Simulation summary

thermal atomic layer deposition of iridium from [Ir(C$_2$H$_4$)$_2$(acac)] and HCOOH on the Ir(100) surface, doses: 10 Pa for 2 s then 100 Pa for 10 s, with 5 s purges, acac: acetylacetonate / a mean-field microkinetic model on r2SCAN+rVV10//rev-vdW-DF2 (worse than guessing on published processes) (remark: this model missed its lab check; the precursor already loosens a ligand as it lands; the model has no sink for the precursor's carbon, so any that stays limits growth; no growth of Ir, with solid C favoured; that may be false, as this functional puts deposition too far uphill) / net areal density of Ir atoms added per cycle at 100 °C: 0.00 atoms/nm² / net areal density of Ir atoms added per cycle at 200 °C: 0.0078 atoms/nm²
thermal ALD of IrSi on Si-terminated IrSi(011) (axes b < a < c) from IrCp(CO)2, then Si2Cl6, then H2, doses: 10 Pa for 2 s then 100 Pa for 10 s then 100 Pa for 10 s, with 5 s purges / a mean-field microkinetic model on rev-vdW-DF2 (worse than guessing on published processes) (remark: this model missed its lab check; growth from the precursor alone may be false; the precursor already loosens a ligand as it lands; the model has no sink for the precursor's carbon, so any that stays limits growth; no growth of IrSi; that may be false, as this functional puts deposition too far uphill) / net areal density of Ir atoms added per cycle at 200 °C: 0.00 atoms/nm² / net areal density of Si atoms added per cycle at 200 °C: 0.0071 atoms/nm²